Calculated properties

Q: What does DFT (PBEsol) give for SrCu$_{3}$InO$_{4}$ (Ama2)?
A: The calculated VBM–CBM gap is 0.00 eV.

Q: What does HSE06 hybrid DFT give for Rb$_{2}$LaReN$_{4}$ (I$\bar{4}$)?
A: The calculated VBM–CBM gap is 2.92 eV.

Task: estimate the DFT (PBEsol) result for CrPd2Ag (P4/mmm).
Answer: calculated VBM–CBM gap 0.00 eV

Q: What does HSE06 hybrid DFT give for ZrNbCu$_{2}$Sn$_{4}$ (Cm)?
A: The calculated VBM–CBM gap is 0.00 eV.

Task: estimate the r2SCAN meta-GGA result for B19 MoRh (Pmma) (+2.4% strain applied along the [100] axis).
Answer: calculated VBM–CBM gap 0.00 eV
In the lab, unstrained MoRh (phase not stated) shows a band gap of 0 eV (a metal, no gap).

Q: What does r2SCAN+D3(BJ) give for Zr$_{2}$TiS$_{4}$Se$_{2}$ (P3m1)?
A: The calculated VBM–CBM gap is 0.29 eV.

Q: What does DFT (PBEsol) give for Cd$_{2}$FeHgTe$_{4}$ (Pmm2) (uniaxial [010] strain of +2.25%, laterally clamped)?
A: The calculated VBM–CBM gap is 0.00 eV.

Task: estimate the mBEEF result for Fe$_{3}$Co$_{2}$Ni$_{7}$ (C2) ((001) in-plane biaxial strain of -2%).
Answer: calculated VBM–CBM gap 0.00 eV

Task: estimate the r2SCAN meta-GGA result for Ta3NbCo8Ga4 (Pm-3m) (spins alternating (110) planes).
Answer: calculated VBM–CBM gap 0.00 eV

Q: What does GW (G₀W₀@HSE06) give for Li2TiF6 (P42/mnm)?
A: The calculated VBM–CBM gap is 9.66 eV.

Task: estimate the DSH result for TlOBr (Pmmn).
Answer: calculated VBM–CBM gap 2.12 eV

Task: estimate the HSE06 hybrid DFT result for InTe$_{2}$ (P$\bar{3}$m1) ((10$\bar{1}$0) in-plane biaxial strain of -0.5%).
Answer: calculated VBM–CBM gap 0.00 eV

Task: estimate the HSE06+D3(BJ) result for C$_{6}$H$_{2}$B$_{2}$Cl$_{2}$Se$_{4}$ (P$\bar{1}$) ((001) in-plane biaxial strain of -1%).
Answer: calculated VBM–CBM gap 3.85 eV

Q: What does HSE06+D3 give for As$_{4}$Se$_{5}$ (P2$_{1}$/m) (at the lattice parameters of As$_{4}$S$_{5}$)?
A: The calculated VBM–CBM gap is 1.91 eV.

Q: What does DD-r2SCANH give for C$_{10}$Br$_{8}$N$_{2}$ (P2$_{1}$/c)?
A: The calculated VBM–CBM gap is 4.50 eV.

Q: What does BEEF-vdW give for KUCuS$_{3}$ (Cmcm) (+1.5% strain applied along the [001] axis)?
A: The calculated VBM–CBM gap is 0.00 eV.

Q: What does DD-PBE0 give for C6H12O6Re2S2 (P-1) (at 4 GPa)?
A: The calculated VBM–CBM gap is 3.92 eV.

Q: What does HSE06@PBE give for B6As (R-3m) (+1.5% shear strain between [0001] and [11-20])?
A: The calculated VBM–CBM gap is 3.32 eV.
Measurements on unstrained B6As (R-3m) find a band gap of 3.47 eV.

Task: estimate the DFT (PBEsol) result for La$_{2}$Pt$_{2}$Pd$_{4}$B (I4/mmm).
Answer: calculated VBM–CBM gap 0.00 eV

Q: What does r2SCAN meta-GGA give for Y$_{3}$Cu$_{4}$Al$_{2}$ (C2/m)?
A: The calculated VBM–CBM gap is 0.00 eV.

Task: estimate the HSE06 hybrid DFT result for ordered Mg$_{0.25}$Cd$_{0.75}$Se$_{0.25}$Te$_{0.75}$ (P3m1) ((0001) in-plane biaxial strain of -2.4%).
Answer: calculated VBM–CBM gap 1.39 eV

Q: What does DFT (PBEsol) give for La$_{2}$Pt$_{3}$Hg$_{3}$ (Amm2) ((001) in-plane biaxial strain of -1.6%)?
A: The calculated VBM–CBM gap is 0.00 eV.

Task: estimate the PBEsol+DMFT result for 1T-Nb2CS2 (P-3m1) (+2.25% shear strain between [1-100] and [0001]).
Answer: calculated VBM–CBM gap 0.00 eV
When unstrained Nb2CS2 (MXene) is measured, the band gap is 0 eV (a metal, no gap).

Q: What does r2SCAN meta-GGA give for BaTa$_{2}$As$_{2}$O$_{11}$ (R$\bar{3}$m)?
A: The calculated VBM–CBM gap is 3.25 eV.

Task: estimate the DFT (PBEsol) result for Cu$_{2}$CoGaSe$_{4}$ (Fmm2) (uud state).
Answer: calculated VBM–CBM gap 0.00 eV

Q: What does vdW-DF-cx give for MnFe$_{3}$Pd$_{3}$Ni (Pmm2)?
A: The calculated VBM–CBM gap is 0.00 eV.

Q: What does r2SCAN meta-GGA give for HfCoGe (Pnma) ((010) in-plane biaxial strain of +1.5%)?
A: The calculated VBM–CBM gap is 0.00 eV.

Q: What does r2SCAN meta-GGA give for YAgSn (P6$_{3}$mc) (+3.6% biaxial strain parallel to (0001), zero out-of-plane strain)?
A: The calculated VBM–CBM gap is 0.00 eV.

Task: estimate the HSE06 hybrid DFT result for Cd$_{2}$Zn$_{3}$Ga$_{3}$ (R32) ((0001) in-plane biaxial strain of +2%).
Answer: calculated VBM–CBM gap 0.00 eV

Q: What does B3PW91 give for Al₄As₄GaInP₂ (Cm) (lattice fixed to that of InGaAl₄Sb₄P₂)?
A: The calculated VBM–CBM gap is 1.31 eV.

Task: estimate the evGW0@r2SCAN result for CuCdHgGaSe$_{4}$ (I$\bar{4}$).
Answer: calculated VBM–CBM gap 0.45 eV

Task: estimate the GW (G₀W₀@r2SCAN) result for ordered Si$_{0.5}$Sn$_{0.5}$ (P$\bar{3}$m1) (remark: doubtful).
Answer: calculated VBM–CBM gap 0.83 eV